Simulation summary

crystal, symmetry, case, functional, remark, result
α-quartz SiO2, P3221, "Hf on Si's site next to interstitial H, charge -1", r²SCAN, -, Bader charge of O (one atom 3.7 Å from the defect's centre) -1.62 e; Bader charge of Si (one atom 3.8 Å from the defect's centre) 3.22 e; Bader charge of Si (one atom 4.1 Å from the defect's centre) 3.22 e
amorphous InGaZnO4, -, "Zn atom (bonded to 4 O; 3.33 Å from the defect) at an O vacancy holding one H (charge -1; as H on metal; the missing O was bonded to 2 In, 1 Ga and 1 Zn; nearest metals In at 1.6 Å, In at 2.0 Å, Zn at 2.2 Å, Ga at 3.3 Å and Ga at 3.4 Å)", LAK on r²SCAN geometries, "such values missed their lab check; a learned potential made the glass; metals trap two of the electrons, and in HSE06 such forms are almost never as stable as charge +1", quadrupole coupling C_Q of ⁶⁷Zn 19.1 MHz
"near-interface V_O, monoclinic HfO2(001) on amorphous SiO2", -, "3.5 Å into the amorphous SiO2 from interface 2, at a site bonded to 2 Si, Fermi level at the VBM of monoclinic HfO2, against O2 molecules", r²SCAN, one site in one model; not checked against measurements, formation energy (charge +1) 4.67 eV; formation energy (charge 0) 5.14 eV
clean Ru(0001) surface, -, "reaction SiMe3(NHSiMe3) → SiMe3* + NHSiMe3* (SiMe3(NHSiMe3) = hexamethyldisilazane), A = 1.01 nm² per cell", RPBE//r²SCAN+rVV10, "r2SCAN+rVV10 missed its lab check on barriers; from a constrained structure, not a true saddle", activation barrier (from the adsorbed state) 1.30 eV; transition-state energy (relative to the separated reactants) 2.12 eV
CH3F adsorbed on the Mo(110) surface, -, -, optB88-vdW//rev-vdW-DF2, the same calculation in rev-vdW-DF2 missed its lab check, "adsorption energy (negative if bound) -0.38 eV; formation energy (against CH4(g), HF(g) and H2(g)) 0.69 eV"
baddeleyite-type hafnium dioxide, -, "Os_Hf center, spin-polarized, total moment 1 μB at charge state +3 and 2 μB at charge state +2", r²SCAN, "the host also self-traps holes; from an extrapolated curve; such barriers missed their lab check, and real ones can be far lower", Marcus capture barrier (hole capture at charge +2) 0.17 eV
clean W(110) surface, -, "reaction [S]* + SiH2(NEt2)2 → NEt2* + [S]SiH2(NEt2) (SiH2(NEt2)2 = bis(diethylamino)silane) at a full inhibitor layer of butanethiol (bound by BuSH → C4H9* + S* + ½ H2; 2.7 per nm²), A = 1.48 nm² per cell", r²SCAN+rVV10, "not checked against measurements; from a constrained structure, not a true saddle", transition-state energy (relative to the separated reactants) 2.28 eV; activation barrier (from the adsorbed state) 3.20 eV
Si(100)-(2×1) with the dangling bond of every dimer atom saturated by one Cl, -, "Cl atom (in CH3AlCl; bonded to Al) of reacted AlMe2Cl (split into CH3AlCl2 (with Cl from the slab, with no bond to the surface) and CH3 (on Si)), adsorbed at an areal density of 0.85/nm²", r²SCAN+rVV10, other products may be lower, bond length Cl-Al 2.09 Å; height above the adsorbate-free surface's top heavy atom 3.3 Å
4H-metallic silver, -, -, r²SCAN + spin-orbit coupling + Boltzmann transport, -, phonon-limited resistivity at 373 K (along a) 2.51 μΩ cm; phonon-limited resistivity at 373 K (along c) 2.41 μΩ cm; phonon-limited resistivity at 373 K (averaged over directions) 2.47 μΩ cm
gas-phase reaction GaF(OH)2 → GaF(OH) + OH, -, -, ωB97M(2)//PBE0-D3(BJ), not checked against measurements, bond dissociation enthalpy at 298 K 423.2 kJ/mol
amorphous In-Ga-Zn oxide (In:Ga:Zn = 2:1:2), -, "Zn atom (neighbours O at 1.91, 1.94 and 2.04 Å; nearest metal Ga at 3.01 Å; 1.86 Å from the defect) at an O vacancy (charge +1; the missing O was bonded to 1 In, 1 Ga and 1 Zn; nearest metals Ga at 1.8 Å, Zn at 1.9 Å, In at 2.4 Å, Zn at 3.3 Å and Zn at 3.4 Å)", r²SCAN, not checked against measurements; a learned potential made the glass; the isotropic part lacks core polarization; this form is never the stable one in HSE06, isotropic ⁶⁷Zn hyperfine coupling 193 MHz; principal ⁶⁷Zn hyperfine value (smallest in size) 182 MHz; principal ⁶⁷Zn hyperfine value (middle in size) 185 MHz; principal ⁶⁷Zn hyperfine value (largest in size) 211 MHz
surface step CH2C(N)CHO* + O* → CH2C(N)CO* + OH* on the (111) face of copper, -, -, harmonic transition-state theory on optB88-vdW//rev-vdW-DF2, the same calculation in rev-vdW-DF2 missed its lab check on barriers, "log10 of the forward rate constant in s⁻¹ (200 °C, per site at unit coverages) 0.5; log10 of the forward rate constant in s⁻¹ (300 °C, per site at unit coverages) 2.8; log10 of the forward rate constant in s⁻¹ (400 °C, per site at unit coverages) 4.5; log10 of the backward rate constant in s⁻¹ (300 °C, per site at unit coverages) 4.8"
polar orthorhombic Hf0.5Zr0.5O2 (space group 29) with cation-site Y at 12.5% and compensating O vacancies on 3.12% of the O sublattice, -, "(001) film with ε_xx = ε_yy = 0% in the film plane, one quasirandom Hf14Zr14Y4O62 supercell, monodomain, index 1 for the long axis, index 3 for the polarization direction relative to fluorite", r²SCAN, not checked against measurements, "piezoelectric constant d33,f of a clamped film (along its normal) -1.44 pm/V"
amorphous In-Ga-O with In:Ga = 2:1, -, "Ga atom (neighbours O at 1.85, 1.90, 1.93, 1.94 and 2.02 Å; nearest metal In at 3.02 Å; 2.66 Å from the defect) at interstitial H (charge 0; as H on metal; nearest metals In at 2.1 Å, Ga at 2.7 Å, In at 2.8 Å, In at 3.2 Å and Ga at 3.2 Å)", HSE06 on r²SCAN geometries, a learned potential made the glass; the structure isn't a minimum in HSE06; this method's Ga and In couplings were 30 to 70% too small in two measured radicals; the isotropic part lacks core polarization; this form is never the stable one in HSE06, isotropic ⁶⁹Ga hyperfine coupling -35.3 MHz; principal ⁶⁹Ga hyperfine value (smallest in size) -34.3 MHz; principal ⁶⁹Ga hyperfine value (middle in size) -35.3 MHz; principal ⁶⁹Ga hyperfine value (largest in size) -36.4 MHz
hydroxylated (0001) slab of wurtzite ZnO (bridging OH: 5.6 nm⁻²), -, "Zn atom (in C2H5Zn; bonded to C, and to 2 O of the surface) of the adsorbed product of the step O-H* + ZnEt2 → O-ZnEt* + C2H6, adsorbed at an areal density of 0.92/nm²", PBEsol ΔSCF on r²SCAN+rVV10 geometries, "its lab check passed, but had no case like this; the slab has an unscreened polarization field; the slab's own field lowers the top's lines by roughly 0.2 eV against the substrate's; the product may have lower forms", core-level Zn 2p3/2 binding-energy shift (relative to the substrate's own line) 0.67 eV